Computed values

| compound | symmetry | theory | small-sphere absorption in water over the 400–700 nm range [μm²/μm³] | small-sphere absorption in water over the 700–1350 nm range [μm²/μm³] |
|---|---|---|---|---|
| Mg2Al3 | R-3m | DFT-r2SCAN | 3.3 | 0.90 |
| Ti2PtZn | I4/mmm | DFT-r2SCAN | 18 | 5.6 |
| LaMg2Zn3 | P6/mmm | DFT-r2SCAN | 16 | 4.3 |
| HfTa2Mo | Immm | DFT-r2SCAN | 13 | 5.3 |
| Sc2Hf3NbN6 | C2/m | DFT-r2SCAN | 53 | 2.2 |
| La2IrPd | Amm2 | DFT-r2SCAN | 13 | 5.1 |
| Sc6SeS5 | C2/m | DFT-r2SCAN | 50 | 5.1 |
| Y2NiRh4B4 | Fmmm | DFT-r2SCAN | 18 | 4.9 |
| Pd5Cu6Au | Cmmm | DFT-r2SCAN | 20 | 4.6 |
| Ti8Cu3Zn | P4/mmm | DFT-r2SCAN | 15 | 4.0 |
| ordered Ba0.5Ca0.5Au2In | R-3m | DFT-r2SCAN | 31 | 4.5 |
| La8MgGa2 | Immm | DFT-r2SCAN | 16 | 3.8 |
| CaY2Te3 | P-3m1 | r²SCAN+rVV10 | 15 | 21 |
| Ba3MgTe2O9 | P-3m1 | DFT-r2SCAN | 5.3 | 17 |
| Pd2Hg5 | P4/mbm | DFT-r2SCAN | 21 | 4.6 |
| Ti7Al | Fm-3m | DFT-r2SCAN | 15 | 5.3 |
| Ag2Au6Ge | Cmmm | DFT-r2SCAN | 24 | 2.0 |
| Ba3Pd2Bi3 | Cmcm | r²SCAN+rVV10 | 14 | 7.1 |
| Y3Au4Si4 | Immm | DFT-r2SCAN | 16 | 8.0 |
| La2Rh2Ge | C2/c | DFT-r2SCAN | 13 | 4.8 |
| TiPt2Ga2 | Pmmn | DFT-r2SCAN | 12 | 5.4 |
| Hf3CuAl3Si2 | P-62m | DFT-r2SCAN | 11 | 4.3 |
| CuIn4SbS8 | R3m | DFT-r2SCAN | 5.6 | 0.48 |
| CuAgZn4 | P4/mmm | DFT-r2SCAN | 12 | 3.6 |
| La4Ag3Ga2 | P-3m1 | DFT-r2SCAN | 21 | 5.1 |
| Ti6Zn2CN | Fm-3m | DFT-r2SCAN | 14 | 3.6 |
| Hf2AuSb3 | P-4m2 | DFT-r2SCAN | 13 | 6.0 |
| Pt7InGe2 | I4/mmm | DFT-r2SCAN | 15 | 4.4 |
| Rh2TiGa | Fm-3m | DFT-r2SCAN | 6.3 | 5.4 |
| ordered Li2BaGe0.5Si0.5 | Pmm2 | DFT-r2SCAN | 14 | 2.7 |
| Sc3Pd4Cu | R-3m | DFT-r2SCAN | 24 | 7.9 |
| Mg4Ir2In5 | P2/m | DFT-r2SCAN | 14 | 3.0 |